Computed values

1. Pb₃Zr₂TiO₉ (Pm), +2% biaxial (001) strain at constant perpendicular cell length: PBEsol energy relative to the unstrained structure 8.324 meV atom⁻¹, avg. in-plane stress (+ = tension) 4.660 GPa
2. YSc₄N₅ (Immm), (001)-plane biaxial strain: -1.6%: PET-OMAD-S+D3(BJ) (machine-learned potential) energy relative to the unstrained structure 8.643 meV atom⁻¹, avg. in-plane stress (+ = tension) -7.710 GPa